Calculated properties

When AgI (wurtzite, P63mc) is measured, the band gap is 2.8 eV (300 K). r²SCAN+rVV10 gives silver monoiodide (AgI) (P6_3mc) a calculated minimum direct band gap of 1.88 eV and a calculated E_g^SOC of 1.60 eV.
DFT-r2SCAN predicts that Ca13Nb3Si8O36 (P1) has a calculated minimum direct band gap of 0.89 eV.
DFT-HSE06 gives Rb4CrSe4 (P4_2/nmc) a calculated minimum direct band gap of 1.99 eV.
GW (G0W0@r²SCAN) predicts that half-Heusler TiPtGe (F-43m) has a calculated minimum direct band gap of 2.06 eV, a QP renormalization factor Z_VBM of 0.72, a quasiparticle renormalization factor Z at the CBM of 0.69, a calculated E_g^SOC of 1.06 eV and a calculated smallest direct gap including spin–orbit coupling (SOC) of 1.98 eV.
DFT-HSE06 predicts that Ca3PN (Pnma) has a calculated minimum direct band gap of 2.10 eV and a calculated E_g^SOC of 2.10 eV.
DFT-HSE06 gives LaY2NpO8 (P2/m) a calculated minimum direct band gap of 1.62 eV, a calculated E_g^SOC of 1.19 eV and a calculated smallest direct gap including spin–orbit coupling (SOC) of 1.44 eV.
DFT-HSE06 predicts that Na8Fe2O7 (P2_1/c) has a calculated minimum direct band gap of 3.48 eV.
GW (G0W0@r²SCAN) predicts that type-II clathrate germanium (Fd-3m) has a calculated minimum direct band gap of 1.40 eV, a QP renormalization factor Z_VBM of 0.77, a quasiparticle renormalization factor Z at the CBM of 0.78, a calculated E_g^SOC of 1.40 eV and a calculated smallest direct gap including spin–orbit coupling (SOC) of 1.40 eV.